Computed values

Zr5Ta (P-62m) by HSE12s+SOC => computed VBM–CBM gap 0.00 eV
AuSnBi (I4mm) by r²SCAN+rVV10 => electronic density of states near the Fermi level (within about 0.2 eV) 0.410 states/eV per atom
Mg3CrO6 (R3) by MACE-MPA-0 (machine-learned potential) => min. optical phonon freq. at Γ (imag. as negative) 157.3 cm^-1
TaRhGa (Pnma) by SevenNet-l3i5 (machine-learned potential) => min. optical phonon freq. at Γ (imag. as negative) 52.20 cm^-1
K₂TiN₂ (P3̄m1), +1.2% biaxial strain in the (0001) plane by PET-OMat-S (machine-learned potential) => strain energy 2.830 meV atom⁻¹, mean in-plane stress (negative in compression) 1.936 GPa
Ba₂RuZnO₆ (Fm3̄m) by PBEsol+DMFT (remark: not the ground state) => maximum long-time d-shell magnetic moment in the paramagnetic phase 1.342 μ_B, maximum instantaneous local moment of a d shell 2.059 μ_B, quasiparticle mass enhancement factor m*/m_b 2.070
Hf₃S₅Te (P31m) by rev-vdW-DF2 => C13 7.08 GPa, C33 31.87 GPa, C44 9.39 GPa, Poisson's ratio from the Hill-averaged bulk and shear moduli 0.211
TaNiPd (Pmmn) by PET-OMat-S (machine-learned potential) => average volume per atom 14.7 Å^3/atom
WMoCo₂ (P4/mmm) by DFT (PBEsol) (remark: without LO-TO splitting) => highest optical phonon frequency at Γ 267 cm^-1
Sc4Pd2AgIn (R-3m), +1% biaxial strain in the (11-20) plane by DFT (PBEsol) => electronic density of states near the Fermi level (within about 0.2 eV) 0.728 states/eV per atom, strain energy 1.554 meV atom⁻¹, mean in-plane stress (negative in compression) 1.345 GPa
In₂Al₂BP₅ (Cm), +2.4% biaxial strain in the (010) plane by DFT (PBEsol) => average volume per atom 20.8 Å^3/atom
Hf4WCN4 (I4mm) by MACE-MPA-0 (machine-learned potential) => G_VRH 140.1 GPa, Hill-averaged Young's modulus 364.3 GPa, C11 518.6 GPa, C12 222.1 GPa, C13 184.2 GPa, C33 513.5 GPa